First-principles data

Y2CoNiB2N2 (space group P-4m2), substitutional zinc on the cobalt site, substituted fraction x = 1/4 by r2SCAN+rVV10 -> density of states within about 0.4 eV of the Fermi level 0.340 states/eV per atom
BaAg6P2 (space group P4/mmm), substitutional potassium on the barium site, substituted fraction x = 1/4 by r2SCAN+SOC -> density of states within about 0.4 eV of the Fermi level 0.292 states/eV per atom
ordered Hf0.25Zr0.75S0.25Te1.75 (space group P3m1), neutral zirconium-on-tellurium antisite defect (site 4 of 7), supercell of 48 atoms by optPBE-vdW -> density of states within about 0.4 eV of the Fermi level 0.432 states/eV per atom
SrCa6Mg2 (space group P4/mmm), Y substituting for Ca (site 2 of 3), 1 in 24 by HSE06 -> density of states within about 0.4 eV of the Fermi level 0.884 states/eV per atom
HfIrCu4 (space group F-43m), neutral copper vacancy defect, supercell of 24 atoms by HSE06 -> density of states within about 0.4 eV of the Fermi level 0.495 states/eV per atom
PtNb2Se6 (space group C2/m), neutral interstitial oxygen atom, supercell of 27 atoms by LDA -> density of states within about 0.4 eV of the Fermi level 0.246 states/eV per atom
TaSn4S6Se4 (space group P3m1), In substituting for Sn (site 2 of 4), 1 in 12 by rVV10 -> density of states within about 0.4 eV of the Fermi level 0.440 states/eV per atom
CuSn2 (space group Fm-3m), substitutional antimony on the tin site, substituted fraction x = 1/16 by PBEsol (remark: doubtful) -> density of states within about 0.4 eV of the Fermi level 0.473 states/eV per atom
Al2In2NPAs2 (space group Pmm2) by WC -> density of states within about 0.4 eV of the Fermi level 0.067 states/eV per atom
HfVCo4 (space group F-43m), substitutional scandium on the hafnium site, substituted fraction x = 1/4 by LDA -> density of states within about 0.4 eV of the Fermi level 1.633 states/eV per atom, largest spin moment on one atom 0.001 μB
Ba2AuCu (space group Pmc21) by HSE03 -> density of states within about 0.4 eV of the Fermi level 0.591 states/eV per atom
Rh3Bi2Se2 (space group C2/m), substitutional phosphorus on the selenium site, substituted fraction x = 1/8 by HISS -> density of states within about 0.4 eV of the Fermi level 0.336 states/eV per atom
Sr2Ca2SiGe3N4 (space group Pm) by HSEsol -> density of states within about 0.4 eV of the Fermi level 0.157 states/eV per atom
Ta5B2P (space group Fmmm), neutral tantalum vacancy defect (4-fold site), supercell of 32 atoms by HSE06 -> density of states within about 0.4 eV of the Fermi level 0.249 states/eV per atom
Ti7Al (space group Fm-3m) by HSE06 -> density of states within about 0.4 eV of the Fermi level 0.986 states/eV per atom
La2Pd2Cu (space group C2/m), substitutional zinc on the copper site, substituted fraction x = 1/6 by r²SCAN -> density of states within about 0.4 eV of the Fermi level 0.711 states/eV per atom